Calculated properties

According to HSE06, Hg2Zn2SeTe2S [No. 1] (remark: doubtful: it includes the strain energy of another functional's geometry) has a formation energy referenced to the Cm phases of Zn<sub>4</sub>SeTe<sub>2</sub>S and Hg<sub>4</sub>SeTe<sub>2</sub>S of 4.945 meV/atom.